Simulation summary

We ran LAK on MgSb2 (Amm2) and found that its density of states within about 0.4 eV of the Fermi level is 0.418 states/eV per atom. We ran PBEsol on Co3NiSi8 (Pmmm) (+3% uniaxial strain along [001]) and found that its density of states within about 0.4 eV of the Fermi level is 0.280 states/eV per atom. We ran r2SCAN on Au6AsPO8 (P23) (on the lattice of Ag6AsPO8) (remark: doubtful) and found that its density of states within about 0.4 eV of the Fermi level is 0.231 states/eV per atom. When orthorhombic TiWAl2Co2 (Imm2) is calculated with AM05, the density of states within about 0.4 eV of the Fermi level is 1.160 states/eV per atom. We ran PBEsol on monoclinic Pd2PSb2Br (P21) and found that its density of states within about 0.4 eV of the Fermi level is 0.337 states/eV per atom. When Ni4SiGe3 (Pmn21) (+1.5% uniaxial strain along [001]) is calculated with SCAN, the density of states within about 0.4 eV of the Fermi level is 0.307 states/eV per atom. We ran PBE on rhombohedral TiMo2Ni9 (R3m) (-0.5% axial strain in the [0001] direction) and found that its density of states within about 0.4 eV of the Fermi level is 0.887 states/eV per atom. When WTi3O8 (C2/m) is calculated with r2SCAN (remark: doubtful: the average over energy may be far from the value at the Fermi level itself, and can even change the other way), the density of states within about 0.4 eV of the Fermi level is 0.375 states/eV per atom and the spin polarisation near the Fermi level is 58.79 %. We ran PBE on trigonal AuCu9Ga2 (P3m1) and found that its density of states within about 0.4 eV of the Fermi level is 0.305 states/eV per atom. We ran PBE on orthorhombic Mn3Fe9Co4 (Pmmm) (+1.5% axial strain in the [001] direction) and found that its density of states within about 0.4 eV of the Fermi level is 0.980 states/eV per atom, its spin polarisation near the Fermi level is 14.84 %, its largest spin moment on one atom is 2.446 μB, its energy relative to the unstrained cell is 1.282 meV/atom and its uniaxial stress, positive in tension is 2.342 GPa. When orthorhombic Cr2MoO9 (Cmmm) is calculated with PBE, the density of states within about 0.4 eV of the Fermi level is 0.359 states/eV per atom. When cubic KMnH3 (Pm-3m) (ferromagnetic) is calculated with r2SCAN (remark: doubtful), the density of states within about 0.4 eV of the Fermi level is 0.217 states/eV per atom and the spin polarisation near the Fermi level is -51.45 %. When orthorhombic TiTaNbRu3 (Pmm2) ((001) in-plane biaxial strain of -2.25%) is calculated with PBEsol, the density of states within about 0.4 eV of the Fermi level is 0.719 states/eV per atom and the mean in-plane stress, positive in tension is -8.405 GPa. We ran LDA on orthorhombic Cu2Al2HfSnO8 (Imm2) and found that its density of states within about 0.4 eV of the Fermi level is 0.347 states/eV per atom, its spin polarisation near the Fermi level is -19.65 % and its largest spin moment on one atom is 0.131 μB. We ran LDA on orthorhombic Hf3Si3As8 (Imm2) and found that its density of states within about 0.4 eV of the Fermi level is 0.406 states/eV per atom. When orthorhombic W3TaS6Se2 (Imm2) is calculated with GFN1-xTB (tight binding), the density of states within about 0.4 eV of the Fermi level is 0.323 states/eV per atom. When orthorhombic Ir5Pd3Pb2Ge2 (Pmm2) (external pressure of 4.5 GPa) is calculated with PBE, the density of states within about 0.4 eV of the Fermi level is 0.619 states/eV per atom. When Pt8In2Bi (P4/mmm) is calculated with PBE, the density of states within about 0.4 eV of the Fermi level is 0.498 states/eV per atom. We ran PBEsol on MnFePt (Cm) and found that its density of states within about 0.4 eV of the Fermi level is 1.230 states/eV per atom and its largest spin moment on one atom is 2.528 μB. We ran PBEsol on monoclinic InGaSeTe (Cm) (-1.5% biaxial strain in (100), no Poisson relaxation) and found that its density of states within about 0.4 eV of the Fermi level is 0.397 states/eV per atom, its energy relative to the unstrained cell is 5.116 meV/atom and its mean in-plane stress, positive in tension is -2.191 GPa. We ran PBEsol on Sr3Co2O5Cl2 (I4/mmm) and found that its density of states within about 0.4 eV of the Fermi level is 0.561 states/eV per atom and its spin polarisation near the Fermi level is -66.94 %. We ran PBE on trigonal Hf3TaNb2C6 (P-3m1) (+2.4% biaxial strain in (11-20), no Poisson relaxation) and found that its density of states within about 0.4 eV of the Fermi level is 0.308 states/eV per atom, its energy relative to the unstrained cell is 26.09 meV/atom and its mean in-plane stress, positive in tension is 14.66 GPa. When Ni (Fm-3m) (spins alternating (001) planes) is calculated with PBEsol (remark: doubtful), the density of states within about 0.4 eV of the Fermi level is 2.107 states/eV per atom. We ran PBE on monoclinic Co2Ni3Si10 (C2/m) and found that its density of states within about 0.4 eV of the Fermi level is 0.184 states/eV per atom. When rhombohedral Zr6TiN7 (R-3m) (+1.5% biaxial strain in (0001), no Poisson relaxation) is calculated with LDA, the density of states within about 0.4 eV of the Fermi level is 0.347 states/eV per atom and the mean in-plane stress, positive in tension is 9.115 GPa. When trigonal W3ReS4Se4 (P3m1) is calculated with PBE+rVV10L, the density of states within about 0.4 eV of the Fermi level is 0.249 states/eV per atom. We ran LDA on monoclinic Ti2Sn2S5Te3 (Pm) ((001) in-plane biaxial strain of +2.4%) and found that its density of states within about 0.4 eV of the Fermi level is 0.406 states/eV per atom. When W2GeSiO8 (Pmmm) is calculated with PBE (remark: doubtful), the density of states within about 0.4 eV of the Fermi level is 0.332 states/eV per atom. We ran LDA+SOC on trigonal Lu2Bi2AsCl (P3m1) and found that its density of states within about 0.4 eV of the Fermi level is 0.673 states/eV per atom. When monoclinic Mn5Ga3Al2 (C2/m) (ferromagnetic) is calculated with r2SCAN, the density of states within about 0.4 eV of the Fermi level is 0.491 states/eV per atom, the spin polarisation near the Fermi level is -29.75 % and the largest spin moment on one atom is 2.911 μB. We ran GFN1-xTB (tight binding) on monoclinic Mo3VS7Se (Cm) (under +2.25% shear between [001] and [010]) and found that its density of states within about 0.4 eV of the Fermi level is 0.409 states/eV per atom. We ran revPBE on orthorhombic Ga (gallium) (Cmce) and found that its density of states within about 0.4 eV of the Fermi level is 0.258 states/eV per atom.